{"compound": "amorphous In-Ga-Zn-O (In:Ga:Zn = 1:2:1)", "system": "O atom (bonded to 2 In and 2 Ga at 1.88 to 2.41 Å), non-defective cell, melt-quench realization 2", "method": "r2SCAN with semicore states", "remark": "such values missed their lab check; a learned potential made the glass", "quadrupole coupling C_Q of ¹⁷O [MHz]": 3.46}
{"compound": "non-crystalline InGaZnO4 formed by cooling at 270 kelvin per picosecond", "system": "O atom (bonded to 2 In and 2 Zn; 2.77 Å from the defect) at an O vacancy holding one H (charge -1; as H on metal; the missing O was bonded to 2 In, 1 Ga and 1 Zn; nearest metals Zn at 1.8 Å, In at 1.8 Å, Ga at 1.9 Å, In at 2.7 Å and Ga at 3.3 Å)", "method": "DFT (r2SCAN)", "remark": "such values missed their lab check; a learned potential made the glass; it may ionize in a larger cell; metals trap two of the electrons, and in HSE06 such forms are almost never as stable as charge +1; includes a lasting rearrangement of the glass", "quadrupole coupling C_Q of ¹⁷O [MHz]": -3.85, "field-gradient asymmetry η": 0.27}
{"compound": "amorphous In-Ga-Zn-O (In:Ga:Zn = 3:2:1)", "system": "O atom (bonded to 2 In, 1 Ga and 1 Zn; 3.90 Å from the defect) at an O vacancy (charge +2; the missing O was bonded to 3 In and 1 Ga; nearest metals In at 2.1 Å, In at 2.5 Å, In at 2.5 Å, Ga at 2.8 Å and Ga at 3.7 Å)", "method": "LAK on r2SCAN geometries", "remark": "such values missed their lab check; a learned potential made the glass", "quadrupole coupling C_Q of ¹⁷O [MHz]": -2.69}
{"compound": "amorphous In-Ga-Zn-O (In:Ga:Zn = 2:1:1)", "system": "O atom (of a hydroxyl; neighbours Zn at 1.91 Å (which has 4 O), Zn at 2.00 Å (3 O); H at 0.979 Å; 0.98 Å from the defect) at interstitial H (charge -1; as a hydroxyl; nearest metals Zn at 2.5 Å, Zn at 2.6 Å, In at 2.6 Å, In at 2.8 Å and Ga at 2.8 Å)", "method": "HSE06 on r2SCAN geometries", "remark": "such values missed their lab check; a learned potential made the glass; metals trap two of the electrons, and in HSE06 such forms are almost never as stable as charge +1; includes a lasting rearrangement of the glass", "quadrupole coupling C_Q of ¹⁷O [MHz]": -5.98, "field-gradient asymmetry η": 0.70}
{"compound": "amorphous In-Ga-O with In:Ga = 3:1", "system": "O atom (bonded to 3 In at 2.05 to 2.15 Å), non-defective cell, melt-quench realization 1", "method": "DFT (r2SCAN)", "remark": "such values missed their lab check; a learned potential made the glass", "quadrupole coupling C_Q of ¹⁷O [MHz]": 3.26, "field-gradient asymmetry η": 0.07}
{"compound": "amorphous In-Ga-Zn-O (In:Ga:Zn = 2:1:3)", "system": "O atom (bonded to 1 In, 1 Ga and 1 Zn at 1.87 to 2.22 Å), non-defective cell, melt-quench realization 2", "method": "r2SCAN with semicore states", "remark": "such values missed their lab check; a learned potential made the glass", "quadrupole coupling C_Q of ¹⁷O [MHz]": 4.26}
{"compound": "a-Ga2O3", "system": "O atom (bonded to 3 Ga at 1.83 to 1.98 Å), non-defective cell, melt-quench realization 2", "method": "HSE06 on r2SCAN geometries", "remark": "such values missed their lab check; a learned potential made the glass", "quadrupole coupling C_Q of ¹⁷O [MHz]": 5.27}
{"compound": "amorphous Ga-Zn-O with Ga:Zn = 1:2", "system": "O atom (bonded to 4 Zn; 3.41 Å from the defect) at an O vacancy (charge 0; the missing O was bonded to 1 Ga and 3 Zn; nearest metals Zn at 1.5 Å, Ga at 1.7 Å, Zn at 2.0 Å, Zn at 3.1 Å and Zn at 3.2 Å)", "method": "HSE06 on r2SCAN geometries", "remark": "such values missed their lab check; a learned potential made the glass", "quadrupole coupling C_Q of ¹⁷O [MHz]": 2.96}
{"compound": "amorphous Ga-Zn oxide (Ga:Zn = 1:1)", "system": "O atom (bonded to 2 Ga and 1 Zn; 3.77 Å from the defect) at an O vacancy (charge +2; the missing O was bonded to 1 Ga and 3 Zn; nearest metals Ga at 2.1 Å, Zn at 2.2 Å, Zn at 2.2 Å, Zn at 2.2 Å and Ga at 3.0 Å)", "method": "DFT (r2SCAN)", "remark": "such values missed their lab check; a learned potential made the glass; includes a lasting rearrangement of the glass; the sign means little, as η is near 1", "quadrupole coupling C_Q of ¹⁷O [MHz]": 5.65, "field-gradient asymmetry η": 0.92}
{"compound": "a-In2O3", "system": "O atom (bonded to 4 In; 3.89 Å from the defect) at interstitial H (charge +1; as a hydroxyl; nearest metals In at 2.5 Å, In at 2.5 Å, In at 2.7 Å, In at 2.8 Å and In at 2.9 Å)", "method": "HSE06 on r2SCAN geometries", "remark": "such values missed their lab check; a learned potential made the glass", "quadrupole coupling C_Q of ¹⁷O [MHz]": -1.63}
{"compound": "amorphous In-Ga-Zn oxide (In:Ga:Zn = 3:1:2)", "system": "O atom (bonded to 2 In and 1 Zn at 1.89 to 2.11 Å), defect-free, quenched sample 1", "method": "HSE06 on r2SCAN geometries", "remark": "such values missed their lab check; a learned potential made the glass", "quadrupole coupling C_Q of ¹⁷O [MHz]": 3.61}
{"compound": "amorphous In-Ga-Zn-O (In:Ga:Zn = 2:2:1)", "system": "O atom (bonded to 2 In and 1 Zn at 2.06 to 2.13 Å), non-defective cell, melt-quench realization 3", "method": "r2SCAN with semicore states", "remark": "such values missed their lab check; a learned potential made the glass", "quadrupole coupling C_Q of ¹⁷O [MHz]": 6.08}
{"compound": "amorphous In-Ga-Zn-O (In:Ga:Zn = 4:1:1)", "system": "O atom (bonded to 3 In and 1 Zn; 3.04 Å from the defect) at interstitial H (charge +1; as a hydroxyl; nearest metals Zn at 2.3 Å, In at 2.6 Å, Ga at 2.7 Å, In at 2.7 Å and In at 2.9 Å)", "method": "LAK on r2SCAN geometries", "remark": "such values missed their lab check; a learned potential made the glass; includes a lasting rearrangement of the glass", "quadrupole coupling C_Q of ¹⁷O [MHz]": -1.71}
{"compound": "amorphous In-Ga-O with In:Ga = 1:1", "system": "O atom (bonded to 3 In; 2.68 Å from the defect) at an O vacancy holding one H (charge -1; as H on metal; the missing O was bonded to 2 In and 1 Ga; nearest metals In at 1.8 Å, In at 2.1 Å, Ga at 2.1 Å, In at 3.7 Å and Ga at 3.7 Å)", "method": "LAK on r2SCAN geometries", "remark": "such values missed their lab check; a learned potential made the glass; metals trap two of the electrons, and in HSE06 such forms are almost never as stable as charge +1", "quadrupole coupling C_Q of ¹⁷O [MHz]": 3.87}
{"compound": "amorphous In-Zn-O with In:Zn = 2:1", "system": "O atom (bonded to 3 In and 1 Zn; 3.24 Å from the defect) at an O vacancy (charge 0; the missing O was bonded to 3 In; nearest metals In at 1.6 Å, In at 2.0 Å, In at 2.3 Å, In at 3.6 Å and In at 3.6 Å)", "method": "DFT (r2SCAN)", "remark": "such values missed their lab check; a learned potential made the glass; it may ionize in a larger cell", "quadrupole coupling C_Q of ¹⁷O [MHz]": -2.77, "field-gradient asymmetry η": 0.73}
{"compound": "amorphous In-Ga-Zn-O (In:Ga:Zn = 1:1:4)", "system": "O atom (neighbours Ga at 1.82 Å (which has 4 O), Zn at 1.98 Å (4 O), Zn at 1.99 Å (4 O); 2.93 Å from the defect) at an O vacancy holding one H (charge -1; as H on metal; the missing O was bonded to 1 In, 1 Ga and 2 Zn; nearest metals Zn at 1.6 Å, In at 1.6 Å, Zn at 2.1 Å, Zn at 2.4 Å and Ga at 2.9 Å)", "method": "LAK on r2SCAN geometries", "remark": "such values missed their lab check; a learned potential made the glass; it may ionize in a larger cell; metals trap two of the electrons, and in HSE06 such forms are almost never as stable as charge +1; the sign means little, as η is near 1", "quadrupole coupling C_Q of ¹⁷O [MHz]": -3.37, "field-gradient asymmetry η": 0.94}
{"compound": "amorphous In-Ga-Zn oxide (In:Ga:Zn = 2:3:1)", "system": "O atom (bonded to 2 In and 2 Ga; to 1 In, 1 Ga and 1 Zn without the defect; 2.94 Å from the defect) at an O vacancy holding one H (charge -1; as H on metal; the missing O was bonded to 2 In, 1 Ga and 1 Zn; nearest metals In at 1.5 Å, In at 1.8 Å, In at 2.6 Å, In at 2.8 Å and Ga at 3.4 Å)", "method": "DFT (r2SCAN)", "remark": "such values missed their lab check; a learned potential made the glass; metals trap two of the electrons, and in HSE06 such forms are almost never as stable as charge +1", "quadrupole coupling C_Q of ¹⁷O [MHz]": 3.66, "field-gradient asymmetry η": 0.27}
{"compound": "amorphous In-Ga-Zn-O (In:Ga:Zn = 1:3:6)", "system": "O atom (bonded to 1 In, 1 Ga and 1 Zn; 3.62 Å from the defect) at interstitial H (charge -1; as a hydroxyl; nearest metals Ga at 2.4 Å, Zn at 2.6 Å, In at 2.7 Å, In at 2.7 Å and Zn at 3.0 Å)", "method": "HSE06 on r2SCAN geometries", "remark": "such values missed their lab check; a learned potential made the glass; metals trap two of the electrons, and in HSE06 such forms are almost never as stable as charge +1", "quadrupole coupling C_Q of ¹⁷O [MHz]": 3.76}
{"compound": "amorphous In-Zn-O with In:Zn = 5:1", "system": "O atom (bonded to 2 In and 2 Zn; 3.30 Å from the defect) at interstitial H (charge -1; as H on metal; nearest metals In at 1.9 Å, In at 1.9 Å, Zn at 2.8 Å, Zn at 2.9 Å and In at 3.1 Å)", "method": "HSE06 on r2SCAN geometries", "remark": "such values missed their lab check; a learned potential made the glass; usually not the lowest form at this charge; includes a lasting rearrangement of the glass", "quadrupole coupling C_Q of ¹⁷O [MHz]": -1.88}
{"compound": "amorphous In-Ga-Zn-O (In:Ga:Zn = 4:2:3)", "system": "O atom (bonded to 1 In, 1 Ga and 1 Zn; 2.80 Å from the defect) at an O vacancy holding one H (charge +1; as H on metal; the missing O was bonded to 2 In and 2 Ga; nearest metals Ga at 1.8 Å, Ga at 2.1 Å, In at 2.5 Å, In at 2.5 Å and Zn at 3.2 Å)", "method": "DFT (r2SCAN)", "remark": "such values missed their lab check; a learned potential made the glass", "quadrupole coupling C_Q of ¹⁷O [MHz]": 5.04, "field-gradient asymmetry η": 0.40}
{"compound": "amorphous In-Ga-Zn oxide (In:Ga:Zn = 10:1:1)", "system": "O atom (bonded to 3 In and 1 Zn; 2.77 Å from the defect) at an O vacancy holding one H (charge -1; as H on metal; the missing O was bonded to 4 In; nearest metals In at 1.7 Å, In at 1.9 Å, In at 2.2 Å, In at 3.1 Å and In at 3.7 Å)", "method": "HSE06 on r2SCAN geometries", "remark": "such values missed their lab check; a learned potential made the glass; it may ionize in a larger cell; metals trap two of the electrons, and in HSE06 such forms are almost never as stable as charge +1", "quadrupole coupling C_Q of ¹⁷O [MHz]": -2.59}